bare W(110), surface W atom (bonded to 10 W, and to C of the adsorbate; level with the adsorbate-free surface's top heavy atom) beside intact adsorbed aniline, coverage 0.88 per nm² by RPBE ΔSCF on r²SCAN+rVV10 geometries (remark: its lab check passed, but had no case like this) => core-level W 4f7/2 binding energy (from the Fermi level, calibrated to one measured line) 31.18 eV, core-level W 4f7/2 binding-energy shift (relative to the substrate's own line) -0.21 eV